{"compound": "orthorhombic BiAgK2", "space_group": "Cmcm", "method": "GLLB-SC", "remark": "doubtful", "hole effective mass (harmonic mean over directions) [m0]": 1.694}
{"compound": "ordered PbS0.5Se0.5", "system": "two-dimensional (2D) nanosheet, strained +2% along both in-plane axes", "method": "LDA (VWN)", "remark": "doubtful", "hole effective mass (harmonic mean over directions) [m0]": 0.212}
{"compound": "orthorhombic SnHf3O8", "space_group": "Pmm2", "system": "uniaxial strain ∥ [100]: +1%", "method": "DFT-PBE", "remark": "doubtful", "hole effective mass (harmonic mean over directions) [m0]": 1.536}
{"compound": "monoclinic NaSb", "space_group": "P21/c", "system": "(100) plane strained biaxially by -0.8%", "method": "DFT-r2SCAN", "hole effective mass (harmonic mean over directions) [m0]": 0.684, "E(ε) − E(0) [meV per atom]": 0.607, "average in-plane stress (tensile positive) [GPa]": -0.408}
{"compound": "SnGeO2", "space_group": "Cmc21", "method": "MS2", "hole effective mass (harmonic mean over directions) [m0]": 0.948}
{"compound": "monoclinic ordered WS0.25Se1.75", "space_group": "Pm", "system": "+2.4% shear, axes [010] and [001]", "method": "PBE+D3(BJ)", "hole effective mass (harmonic mean over directions) [m0]": 0.812, "E(ε) − E(0) [meV per atom]": 0.796, "shear stress component [GPa]": 0.536}
{"compound": "zircon-type lutetium orthophosphate", "method": "DFT-PBEsol", "remark": "doubtful", "hole effective mass (harmonic mean over directions) [m0]": 2.598}
{"compound": "tetragonal MgPb2SeTe2", "space_group": "I4mm", "method": "DFT-r2SCAN", "hole effective mass (harmonic mean over directions) [m0]": 0.261}
{"compound": "GeHfO4", "space_group": "P63mc", "method": "DFT-r2SCAN", "remark": "doubtful", "hole effective mass (harmonic mean over directions) [m0]": 3.025}
{"compound": "alpha-aluminium fluoride", "method": "mBJ", "remark": "doubtful", "hole effective mass (harmonic mean over directions) [m0]": 4.037}
{"compound": "SnSSe", "system": "two-dimensional (2D) nanosheet, strained -0.8% along both in-plane axes", "method": "DFT-PBEsol", "hole effective mass (harmonic mean over directions) [m0]": 0.329, "E(ε) − E(0) [meV per atom]": 1.658, "average in-plane stress (tensile positive) [N/m]": -0.725}
{"compound": "monoclinic ordered Ge0.375Si0.625", "space_group": "Cm", "system": "uniaxial strain ∥ [100]: +1.5%", "method": "DFT (LDA)", "remark": "doubtful: the gap is so narrow that the bands may be inverted", "hole effective mass (harmonic mean over directions) [m0]": 0.144}
{"compound": "monoclinic Al3Sc2YN6", "space_group": "Cm", "method": "DFT (LDA)", "hole effective mass (harmonic mean over directions) [m0]": 0.510}
{"compound": "tetragonal ZrAl2PbO6", "space_group": "P4/mmm", "system": "cell parameters taken from BaAl2ZrO6", "method": "DFT-PBEsol", "remark": "doubtful", "hole effective mass (harmonic mean over directions) [m0]": 2.194}
{"compound": "CsPbClBr2", "space_group": "P4/mmm", "method": "WC", "hole effective mass (harmonic mean over directions) [m0]": 0.151, "G_Hill [GPa]": 9.56, "Hill-averaged Young's modulus [GPa]": 25.28, "stiffness matrix element C11 [GPa]": 57.10, "stiffness matrix element C12 [GPa]": 6.28}
{"compound": "rhombohedral ordered Ge0.6Si0.4", "space_group": "R-3m", "system": "(0001) plane strained biaxially by +1.2%", "method": "DFT-PBEsol", "hole effective mass (harmonic mean over directions) [m0]": 0.124, "E(ε) − E(0) [meV per atom]": 3.442, "average in-plane stress (tensile positive) [GPa]": 2.180}
{"compound": "Ge8S2Se3Te3", "space_group": "Pmm2", "method": "RPBE", "remark": "doubtful", "hole effective mass (harmonic mean over directions) [m0]": 0.128}
{"compound": "orthorhombic TiLa2O5", "system": "(001) plane strained biaxially by +1%", "method": "DFT-PBEsol", "hole effective mass (harmonic mean over directions) [m0]": 2.585, "E(ε) − E(0) [meV per atom]": 1.535, "average in-plane stress (tensile positive) [GPa]": 1.659}
{"compound": "monoclinic ordered Ga0.25Sc0.75N", "space_group": "Pm", "method": "DFT-r2SCAN", "hole effective mass (harmonic mean over directions) [m0]": 0.417}
{"compound": "NaYZr2O6", "space_group": "Fm-3m", "method": "DFT-PBE", "remark": "doubtful", "hole effective mass (harmonic mean over directions) [m0]": 1.375}
{"compound": "KCl (potassium chloride)", "system": "at 3 GPa", "method": "rev-vdW-DF2", "hole effective mass (harmonic mean over directions) [m0]": 1.376}
{"compound": "Pb2HgSTe2", "space_group": "P3m1", "method": "DFT-PBEsol", "hole effective mass (harmonic mean over directions) [m0]": 0.175}
{"compound": "monoclinic Al2In2S5O", "space_group": "C2", "system": "uniaxial strain ∥ [100]: -1%", "method": "DFT-r2SCAN", "hole effective mass (harmonic mean over directions) [m0]": 0.688, "E(ε) − E(0) [meV per atom]": 0.599, "stress along the uniaxial loading direction (positive for tension) [GPa]": -1.078}
{"compound": "orthorhombic Mn2SeSO8", "space_group": "Amm2", "method": "DFT-PBE", "hole effective mass (harmonic mean over directions) [m0]": 1.185, "maximum local spin moment [μ_B]": 4.510}
{"compound": "norsethite MgBaC2O6", "space_group": "R-3c", "method": "DFT-PBEsol", "hole effective mass (harmonic mean over directions) [m0]": 4.606}
{"compound": "Bi2ScAlO6", "space_group": "P-6m2", "method": "DFT-PBEsol", "hole effective mass (harmonic mean over directions) [m0]": 1.401}
{"compound": "rhombohedral MgPbS2", "space_group": "R3m", "system": "at 6 GPa", "method": "rev-vdW-DF2", "remark": "doubtful", "hole effective mass (harmonic mean over directions) [m0]": 0.688}
{"compound": "orthorhombic Sc2YN3", "space_group": "Cmcm", "system": "uniaxial [010] strain of -2.25%, laterally clamped", "method": "DFT-PBE", "hole effective mass (harmonic mean over directions) [m0]": 0.349, "E(ε) − E(0) [meV per atom]": 4.724, "stress along the uniaxial loading direction (positive for tension) [GPa]": -4.607}
{"compound": "monoclinic ZrHfN2O", "space_group": "Cm", "system": "(010) plane strained biaxially by +1.5%", "method": "mBJ", "hole effective mass (harmonic mean over directions) [m0]": 1.169}
{"compound": "MoW3S2Se6", "system": "sheet, +1% biaxial strain in its plane", "method": "DFT-PBE", "hole effective mass (harmonic mean over directions) [m0]": 0.474}
{"compound": "MgZnSc4O8", "space_group": "F-43m", "system": "+2.4% uniaxial strain along [001]", "method": "GLLB-SC", "remark": "doubtful", "hole effective mass (harmonic mean over directions) [m0]": 1.570}
{"compound": "trigonal Cu2AuI3", "space_group": "P3m1", "system": "uniaxial strain ∥ [11-20]: +1.2%", "method": "DFT-PBEsol", "hole effective mass (harmonic mean over directions) [m0]": 0.307, "E(ε) − E(0) [meV per atom]": 0.362, "stress along the uniaxial loading direction (positive for tension) [GPa]": 0.362}